Formula & Space group & Case & Functional & Isotropic ¹³C hyperfine coupling constant [MHz] & ¹³C anisotropic hyperfine parameter b (A∥ = a + 2b) [MHz] & Spin-up minus spin-down electron count in the atom's Voronoi cell [electrons] \\
\hline
4H-SiC & P63mc & interstitial B, 4H polytype, charge +2, spin 1/2, about C3v symmetry, nucleus: C with 4 Si at 1.88 to 1.90 Å, 4.22 Å from the atom with the most spin, mean of 3 alike & PBEsol on HSE06 geometries & 26.1 & 2.48 & 0.026 \\